Calculated properties

Sn3SSe5 (#156) was studied in PBE+D3 (remark: doubtful: it includes the strain energy of another functional's geometry), where its formation energy per atom equals -0.3 eV atom⁻¹.

When CaTa2O6 (phase not stated) is measured, the band gap is 4.0 eV. calcium metatantalate (CaTa2O6) (#136) was studied in PW91+U, where its computed bandgap equals 2.8 eV.

Within PBEsol, Mn2Fe2CoNi3 (P4mm) (at 20 GPa) is found to have a relative volume variation of -7.275 %.

Ti6Ni7Ga16 intermetallic (#225) was studied in PBEsol, where its unit-cell parameter a equals 11.71 Å, its density equals 7.499 g/cm^3, its mean nearest-neighbour distance equals 2.473 Å, its min. Ni–1NN distance equals 2.413 Å and its maximum first-shell bond length around nickel equals 2.550 Å.